freestanding rutile-type TiO₂ (P42/mnm) nanosheet with (110) faces and a thickness of 4 cation layers, 2×1 surface unit cell, area 38 Å², H₂O adsorbed on both sides, 1 on each by r²SCAN+rVV10 (remark: not checked against measurements) -> effective coordination number in cation layer 1 from the surface, averaged over both faces 5.3, effective coordination number in cation layer 2 from the surface, averaged over both faces 5.6
non-crystalline In–Ga–Zn oxide with [In]:[Ga]:[Zn] = 10:1:1, O atom (bonded to 4 In; 3.79 Å from the defect) at an O vacancy holding one H (charge +1; as H on metal; the missing O was bonded to 3 In; nearest metals In at 2.0 Å, In at 2.3 Å, In at 2.4 Å, In at 3.1 Å and In at 3.6 Å) by LAK on r²SCAN geometries (remark: such values missed their lab check; a learned potential made the glass) -> ¹⁷O NMR quadrupolar coupling parameter C_Q -2.70 MHz
Ge–H oxidation reaction between GeF₃-H and CH3C(O)OOH in water, with 3 extra water molecules treated explicitly, 1 mol L⁻¹ etchant, oxidation via a multistep mechanism by ωB97M-V/SMD//B3LYP-D4 (remark: this method missed its lab check; probably too high, as this functional overestimates saddles with a long O-O bond; ωB97M-V's barriers for Ge and SiGe are far above those from measured etch rates) -> overall free-energy barrier ΔG‡ (25 °C, largest climb from the reactants or any earlier minimum) 108.2 kJ mol⁻¹, log10 of the Eyring rate constant per bond (s⁻¹) at 25 °C and 1 M etchant -6.2, log k_2 (Eyring, per bond, k_2 in M⁻¹ s⁻¹, 25 °C, infinite dilution) -6.2
5-cation-layer unsupported (101) slab of polar Pmn2_1 HfO₂, indices referred to a 3.4 × 5.1 × 3.8 Å cell, clean surfaces, faces labeled by the as-cut polarization by PBEsol on r²SCAN+rVV10 geometries (remark: not checked against measurements) -> bulk energy of the parent phase with respect to monoclinic P21/c bulk 115.1 meV per cation
amorphous SiO₂ surface model (OH coverage = 4.1 nm⁻²), band of the antisymmetric C-H stretch of CH3 bonded to Si (4 modes per cell) at the reacting site after the step O-H* + SiMe3(NMe2) → O-SiMe2(NMe2)* + CH4, 1.5 nm² supercell by PBEsol (remark: not checked against measurements; one small patch, and a learned potential made the glass; the product may have lower forms) -> surface-normal component of the infrared intensity per cell 5.0 km/mol
rearranged variant of OH/a-InGaZnO₄ after 3.4 Br-for-OH substitutions per nm², removal of one surface atom as GaBr3(g), surface unit cell of 1.16 nm² by HSE06//r²SCAN+rVV10 (remark: not checked against measurements; a rebuilt layer, which a real surface needn't reach; an upper bound; one patch of a glass that a learned potential made) -> removal energy of the most easily removed site found, with surface species providing any ligands 4.71 eV
SiF adsorbed on Mo(110) by rev-vdW-DF2 -> q_Bader(ads) -0.34 e, ΔΦ_ads at an area of 1.12 nm² per adsorbate 0.35 eV, highest adsorbate normal-mode frequency (harmonic approximation) 844 1/cm
single-atom Mg on a suspended graphene sheet with a 4N-substituted divacancy rim by RPBE on r²SCAN+rVV10 geometries (remark: the same calculation in r2SCAN+rVV10 missed its lab check) -> binding energy at the most stable site, relative to the free atom (positive = bound) 4.76 eV, energy of the most strongly bound site measured from the adatom state on the pristine sheet -4.81 eV